Simulation summary

crystal & symmetry & case & method & theoretical band gap E$_g$ [eV] & experiment \\
\hline
monoclinic Ba$_2$O$_3$Sr & C2/m, #12 & C2/m ordering & PBEsol & 2.15 & - \\
MgCdPd4Ga2 & P4/mmm & - & HSE06 & 0.00 & - \\
tetragonal AlBa$_2$O$_4$ & I4/mmm, #139 & - & BEEF-vdW & 0.00 & - \\
ScRh4In3 & Pmmm & +1.5% uniaxial strain along [010] & r2SCAN & 0.00 & - \\
hexagonal Cd$_3$Ga$_3$PdSn$_2$ & P$\bar{6}$2m, #189 & in the Mg$_3$PdGa$_3$Sn$_2$ lattice & r2SCAN & 0.00 & - \\
Ba3As2O8 & R-3m & on the lattice of Ba3Nb2O8 & HSE06 & 5.74 & - \\
orthorhombic Bi$_2$CoHf$_4$Zr$_2$ & Amm2, #38 & - & LDA & 0.00 & - \\
monoclinic AgS$_2$Sb & C2/c, #15 & +2.4% (100) biaxial strain & PBEsol & 1.11 & unstrained AgS2Sb (miargyrite, C2/c): band gap = 1.7 eV \\
monoclinic Al$_2$BaO$_6$Zr & P2$_1$/c, #14 & - & HSE06@PBE & 5.77 & - \\
rhombohedral Al$_5$Ga$_2$P$_7$ & R3m, #160 & - & HSE06 & 2.13 & - \\
TaNb2Se6H3 & Cc & - & B1WC & 2.29 & - \\
trigonal CsKSeTe & P3m1, #156 & +1.2% axial strain in the [11$\bar{2}$0] direction & PBEsol0 & 2.09 & - \\
tetragonal CuIr$_5$ & P4/mmm, #123 & - & sX-LDA & 0.00 & - \\
ScCoBC & Pmm2 & - & r2SCAN+rVV10 & 0.00 & - \\
orthorhombic Lu$_2$N$_3$OTa & Immm, #71 & - & HSE06 & 1.21 & - \\
monoclinic Cd$_2$S$_2$Se$_3$TeZn$_4$ & Cm, #8 & - & r2SCAN & 1.29 & - \\